Computed values

[rev-vdW-DF2] α-cristobalite SiO2(101) with 4.9 single silanols per nm², band of the antisymmetric C-H stretch of CH3 bonded to C (the lower in wavenumber of 2 such; one mode per cell) at the reacting site after the step O-MoCl4* + BEt3 → O-MoEtCl3* + BEt2Cl (earlier: MoCl5 binds at O-H and loses Cl as HCl), 1.6 nm² cell (remark: not checked against measurements; the product may have lower forms): infrared intensity (per cell, field normal to the surface) = 0.3 km/mol